Simulation summary

Formula; Case; Functional; Remark; ΔEB(In 3d) with respect to the pristine-film In average [eV]
amorphous InGaZnO4 quenched at 270 K/ps; "In atom (with a share of the trapped electrons; neighbours O at 2.20, 2.23 and 2.25 Å; nearest metal Zn at 2.69 Å; 4.03 Å from the defect) at interstitial H (charge -1; as a hydroxyl; nearest metals Zn at 2.5 Å, Ga at 2.8 Å, In at 2.9 Å, Zn at 3.0 Å and Ga at 3.1 Å)"; HSE06 ΔSCF on r2SCAN geometries; "not checked against measurements; a learned potential made the glass; metals trap two of the electrons, and in HSE06 such forms are almost never as stable as charge +1; includes a lasting rearrangement of the glass; without the cell's charged background, about 0.2 eV higher per unit of positive charge"; -0.28